First-principles data

Calculations on a Zn-for-B substitution in BN (F-43m, #216) (spin-1/2 defect with charge 0 in a roughly C_3v configuration) with PBEsol on HSE06 geometries yield a net spin on all the B atoms of 0.04 electrons, a net spin on all the N atoms of 0.87 electrons and a net spin on all the Zn atoms of 0.08 electrons.
Calculations on a random distribution of Cu on the Rh sublattice of Rh (Fm-3m, #225) (concentration of 12.0 per 100 host sites) with r²SCAN on PBEsol geometries yield a rough share of the projected density of states at the Fermi level (on Rh) of 94 % and a rough share of the projected density of states at the Fermi level (on Cu) of 6 %.